Simulation summary

crystal, case, functional, remark, result
non-crystalline SiO2 with 4.1 surface OH groups per square nanometer, "reaction [C5H9O2]* + MoO2Cl2 → Cl* + [C5H9O2]MoO2Cl at a full inhibitor layer of pivalic acid (bound by tBuCOOH + OH* → C5H9O2* + H2O; 2.8 per nm²), supercell area 1.45 nm², p_gas = 10 Pa", transition-state theory on HSE06-D3(BJ)//r2SCAN+rVV10, not checked against measurements; one patch of a glass that a learned potential made; the slab has a lower form; with estimated vibrations, base-10 logarithm of the unimolecular rate constant from the adsorbed state in s⁻¹ at 400 °C -0.8
rutile-phase TiO2 doped substitutionally with 1 Al in place of Ti and interstitially with 1 H per 8 formula units, "lowest-energy site configuration examined, film of (001) orientation biaxially strained to -2%, P1 space group, axes as in ideal rutile with b ≥ a, single domain at 0 K with the cell held fixed", DFT (LDA), the same calculation in r2SCAN+rVV10 missed its lab check; undoped rutile TiO2 comes out much too soft, "through-thickness large-signal dielectric constant κ for a ±1 MV/cm field swing 98.6; electric-field-induced polarisation at 1 MV/cm along the stiffer of the two film-normal directions 8.57 μC cm⁻²; ESD (1 MV/cm, field normal to film, stiffer sense) 4.21 J/cm³"
amorphous InGaO_x (In/Ga = 1/5), "O atom (bonded to 3 Ga; 3.99 Å from the defect) at an O vacancy holding one H (charge -1; as H on metal; the missing O was bonded to 3 Ga; nearest metals Ga at 1.8 Å, Ga at 1.9 Å, Ga at 2.2 Å, Ga at 3.3 Å and Ga at 3.9 Å)", DFT (r2SCAN), "such values missed their lab check; a learned potential made the glass; metals trap two of the electrons, and in HSE06 such forms are almost never as stable as charge +1", ¹⁷O quadrupolar coupling constant C_Q 5.06 MHz; EFG asymmetry parameter η 0.28
sublimation Zr2(thd)2(OiPr)6(s) → Zr2(thd)2(OiPr)6(g), "molecular crystal, space group P-1, 1 formula unit per primitive cell, an ordered model of a disordered crystal", PBE0-D4//rev-vdW-DF2, the same calculation in rev-vdW-DF2 missed its lab check on differences between like compounds, sublimation energy excluding zero-point and thermal contributions 155.0 kJ mol⁻¹; solid-to-gas enthalpy change at 298 K 153.2 kJ mol⁻¹; D4 London dispersion contribution to the sublimation energy (no vibrations) 191.9 kJ mol⁻¹